Calculated properties

G0W0 from r2SCAN gives Ba2ThZrO6 (C2/m) a G0W0 Fermi surface complexity factor for electrons of 1.2, a minimum eigenvalue of the G0W0 electron effective mass tensor of 0.42 m0, a G₀W₀ conduction-band effective mass in the heavy-mass direction of 1.58 m0, an assured electron complexity factor (G0W0) of 1.2 and an assured m*$_{DOS}$,e (G₀W₀) of 0.66 m0.

G0W0 from r2SCAN predicts that As$_{2}$Te$_{2}$Se (No. 166) has a G0W0 Fermi surface complexity factor for electrons of 1.3, a minimum eigenvalue of the G0W0 electron effective mass tensor of 0.09 m0, a G₀W₀ conduction-band effective mass in the heavy-mass direction of 0.62 m0, an assured electron complexity factor (G0W0) of 1.3 and an assured m*$_{DOS}$,e (G₀W₀) of 0.14 m0.

G0W0 from r2SCAN predicts that Cd$_{2}$SnSiP$_{4}$ (No. 82) has a G0W0 Fermi surface complexity factor for electrons of 0.9, a minimum eigenvalue of the G0W0 electron effective mass tensor of 0.14 m0, a G₀W₀ conduction-band effective mass in the heavy-mass direction of 0.20 m0, an assured electron complexity factor (G0W0) of 0.9 and an assured m*$_{DOS}$,e (G₀W₀) of 0.15 m0.

G0W0 from r2SCAN gives BaCaZr$_{2}$O$_{6}$ (No. 44) a G0W0 Fermi surface complexity factor for electrons of 1.3, a minimum eigenvalue of the G0W0 electron effective mass tensor of 0.62 m0, a G₀W₀ conduction-band effective mass in the heavy-mass direction of 2.17 m0, an assured electron complexity factor (G0W0) of 1.3 and an assured m*$_{DOS}$,e (G₀W₀) of 1.01 m0.

G0W0 from r2SCAN predicts that Ti$_{2}$SnO$_{6}$ (No. 136) has a G0W0 Fermi surface complexity factor for electrons of 1.4, a minimum eigenvalue of the G0W0 electron effective mass tensor of 0.61 m0, a G₀W₀ conduction-band effective mass in the heavy-mass direction of 2.41 m0, an assured electron complexity factor (G0W0) of 1.4 and an assured m*$_{DOS}$,e (G₀W₀) of 1.53 m0.

G0W0 from r2SCAN gives monoclinic RbTaO3 (C2/m) a G0W0 Fermi surface complexity factor for electrons of 1, a minimum eigenvalue of the G0W0 electron effective mass tensor of 2.37 m0, a G₀W₀ conduction-band effective mass in the heavy-mass direction of 18.91 m0, an assured electron complexity factor (G0W0) of 1 and an assured m*$_{DOS}$,e (G₀W₀) of 3.53 m0.

G0W0 from r2SCAN gives Ag$_{2}$CdSiTe$_{2}$Se$_{2}$ (No. 5) a G0W0 Fermi surface complexity factor for electrons of 0.9, a minimum eigenvalue of the G0W0 electron effective mass tensor of 0.12 m0, a G₀W₀ conduction-band effective mass in the heavy-mass direction of 0.14 m0, an assured electron complexity factor (G0W0) of 0.9 and an assured m*$_{DOS}$,e (G₀W₀) of 0.12 m0.

G0W0 from r2SCAN gives Ge$_{4}$TeSe$_{3}$ (No. 160) a G0W0 Fermi surface complexity factor for electrons of 1.6, a minimum eigenvalue of the G0W0 electron effective mass tensor of 0.15 m0, a G₀W₀ conduction-band effective mass in the heavy-mass direction of 0.30 m0, an assured electron complexity factor (G0W0) of 1.6 and an assured m*$_{DOS}$,e (G₀W₀) of 0.32 m0.